Simulation summary

DFT (PBE) run on Ga3TeSeS, isolated sheet, +3% biaxial strain in its plane finished: hole mass (harmonic mean over directions) = 2.181 m_e
DFT (PBEsol) run on barium manganate(V) [R-3m, No. 166], +1.5% uniaxial strain along [0001], other dimensions held (remark: doubtful) finished: hole mass (harmonic mean over directions) = 4.724 m_e